First-principles data

* DyZnAl (#194): r2SCAN n(Dy 5d) per atom summed over filled states 2.4, occupied Dy 5d band center relative to the Fermi level -1.95 eV, n(Zn 3d) per atom summed over filled states 9.9, occupied Zn 3d band center relative to the Fermi level -7.31 eV, n(Al 3p) per atom summed over filled states 2.8, occupied Al 3p band center relative to the Fermi level -2.05 eV
* Zr5Ga2Si (#140): r2SCAN n(Zr 4d) per atom summed over filled states 3.0, occupied Zr 4d band center relative to the Fermi level -1.58 eV, n(Ga 4s) per atom summed over filled states 1.1, occupied Ga 4s band center relative to the Fermi level -6.61 eV, n(Ga 4p) per atom summed over filled states 2.4, occupied Ga 4p band center relative to the Fermi level -2.17 eV
* La2YMg3Ir2Pt (#38): r2SCAN n(La 5d) per atom summed over filled states 2.4, occupied La 5d band center relative to the Fermi level -2.52 eV, n(La 4f) per atom summed over filled states 0.2, occupied La 4f band center relative to the Fermi level -1.91 eV, n(Y 4d) per atom summed over filled states 2.1, occupied Y 4d band center relative to the Fermi level -2.47 eV
* CuNi5Te8 (F-43m): r2SCAN n(Cu 3d) per atom summed over filled states 9.7, occupied Cu 3d band center relative to the Fermi level -3.26 eV, n(Ni 3d) per atom summed over filled states 8.8, occupied Ni 3d band center relative to the Fermi level -2.40 eV, n(Te 5s) per atom summed over filled states 1.9, occupied Te 5s band center relative to the Fermi level -11.97 eV